DFT results

We ran r²SCAN+D3(BJ) on Ba4Te3S (Pm-3m) (remark: without LO-TO splitting) and found that its highest Γ-point phonon frequency is 120 1/cm.

We ran PET-MAD-S 1.6 (machine-learned potential) on rhombohedral Sn<sub>3</sub>TiS<sub>8</sub> (R-3m, No. 166) (remark: without LO-TO splitting) and found that its highest Γ-point phonon frequency is 345 1/cm.

We ran r²SCAN on trigonal SnPb<sub>5</sub>S<sub>5</sub>Se (P3m1, No. 156) (+2.4% (0001) biaxial strain) (remark: without LO-TO splitting) and found that its highest Γ-point phonon frequency is 226 1/cm.

We ran r²SCAN on Hf2ZrN (Cmmm) (remark: without LO-TO splitting) and found that its highest Γ-point phonon frequency is 616 1/cm.